Calculated properties

compound & space group & system & theory & result \\
\hline
Al2Si2O7 & Aea2 & F dopant on an O site (FO) & r2SCAN, against HSE06's band edges & donor ionisation energy (E_C − E_D) 1.46 eV; energy depth of the deepest F-related level 1.46 eV \\
Cu4Si4As4SeS3 & Cm & H interstitial (H_i) & r2SCAN, against HSE06's band edges & donor ionisation energy (E_C − E_D) 0.82 eV; acceptor level above the VBM 0.39 eV; formation energy of H_i⁺ at the VBM 1.40 eV \\
In7AsP6 & Cmc21 & H interstitial (H_i) & r2SCAN+rVV10, against HSE06's band edges & donor ionisation energy (E_C − E_D) 0.26 eV; acceptor level above the VBM 0.91 eV; depth ΔE of the deepest defect level from the closer of E_c and E_v 0.26 eV; formation energy of H_i⁺ at the VBM 1.13 eV \\
BaZnOTe & P63mc & Cu on Zn's site & r2SCAN, against HSE06's band edges & donor ionisation energy (E_C − E_D) 2.76 eV; acceptor level above the VBM 0.81 eV; depth ΔE of the deepest defect level from the closer of E_c and E_v 0.81 eV \\